Computed values

When CaRhIn2 (Cmcm) is calculated with SevenNet-l3i5 (machine-learned potential), the lowest ω_opt(Γ) (< 0 if imaginary) is 63.77 cm^-1.

When PtIr2Ge4 (No. 166) is calculated with MACE-MPA-0 (machine-learned potential), the lowest ω_opt(Γ) (< 0 if imaginary) is 54.58 cm^-1.

We ran SevenNet-l3i5 (machine-learned potential) on Ni2AgAl5 (No. 44) and found that its lowest ω_opt(Γ) (< 0 if imaginary) is -31.03 cm^-1.

We ran SevenNet-0+D3(BJ) (machine-learned potential) on HfPtO4 (No. 65) (initial space group Cmmm) and found that its lowest ω_opt(Γ) (< 0 if imaginary) is 91.85 cm^-1.

When NbWMoSe6 (No. 156) is calculated with GFN1-xTB (tight binding) (remark: doubtful: it relaxed to a cell whose proportions differ from the given one's by over 8%), the lowest ω_opt(Γ) (< 0 if imaginary) is 16.29 cm^-1.

When Sr2SiCN4 (No. 12) (ε_biax = -0.8% in the (001) plane) is calculated with DFT-PBEsol, the lowest ω_opt(Γ) (< 0 if imaginary) is 101.0 cm^-1, the orientationally averaged electronic relative permittivity ε_r,∞ is 3.998 and the direction-averaged n(0) is 2.000.

When CaRu2BSi2 (P4/mmm) is calculated with DFT-PBEsol, the lowest ω_opt(Γ) (< 0 if imaginary) is -44.40 cm^-1.

When Au7Pt2 (No. 162) is calculated with EAM (force field), the lowest ω_opt(Γ) (< 0 if imaginary) is 40.10 cm^-1.

We ran r²SCAN+D3(BJ) on C8H7NO2 (No. 4) (under 0.5 GPa pressure) and found that its lowest ω_opt(Γ) (< 0 if imaginary) is 48.51 cm^-1.

When HfVSb (No. 139) is calculated with PET-MAD-S 1.6 (machine-learned potential), the lowest ω_opt(Γ) (< 0 if imaginary) is 57.20 cm^-1.

We ran DFT-PBEsol on Be2Zn5S7 (No. 160) and found that its lowest ω_opt(Γ) (< 0 if imaginary) is 41.22 cm^-1.

We ran optB86b-vdW on MgZrIrIn (No. 216) and found that its lowest ω_opt(Γ) (< 0 if imaginary) is 128.1 cm^-1.

We ran PET-OMAD-S (machine-learned potential) on Al3N2As (No. 119) and found that its lowest ω_opt(Γ) (< 0 if imaginary) is 142.3 cm^-1.

When MnCo4Ni4 (No. 139) is calculated with MEAM (force field), the lowest ω_opt(Γ) (< 0 if imaginary) is 179.1 cm^-1.

When SrRu2Pb2 (I4/mmm) is calculated with DFT (LDA), the lowest ω_opt(Γ) (< 0 if imaginary) is -46.64 cm^-1.

When Hf4NbS8Te2 (No. 156) is calculated with rVV10, the lowest ω_opt(Γ) (< 0 if imaginary) is 13.00 cm^-1.

When CsRbCd2Bi2 (No. 99) is calculated with DFT-PBEsol, the lowest ω_opt(Γ) (< 0 if imaginary) is 24.78 cm^-1.

When Sr2Sc2Se5 (Ima2) is calculated with PET-OMAD-S (machine-learned potential), the lowest ω_opt(Γ) (< 0 if imaginary) is 43.89 cm^-1.

We ran DFT-PBEsol on MgCo2B2 (I4/mmm) and found that its lowest ω_opt(Γ) (< 0 if imaginary) is 246.8 cm^-1.

We ran PET-OMat-S (machine-learned potential) on Pb3AsClBr2 (No. 123) and found that its lowest ω_opt(Γ) (< 0 if imaginary) is -69.07 cm^-1.

When Cu2Ir (No. 63) is calculated with MACE-MPA-0 (machine-learned potential), the lowest ω_opt(Γ) (< 0 if imaginary) is 57.58 cm^-1.

When C18H14O2S2 (No. 2) (under 2 GPa pressure) is calculated with r²SCAN+D3(BJ), the lowest ω_opt(Γ) (< 0 if imaginary) is 65.51 cm^-1.

When FeCo2B4 (No. 71) is calculated with PET-OMat-S (machine-learned potential), the lowest ω_opt(Γ) (< 0 if imaginary) is 115.6 cm^-1.

When Pt3Al5 (No. 12) is calculated with PET-OMat-S (machine-learned potential), the lowest ω_opt(Γ) (< 0 if imaginary) is 39.19 cm^-1.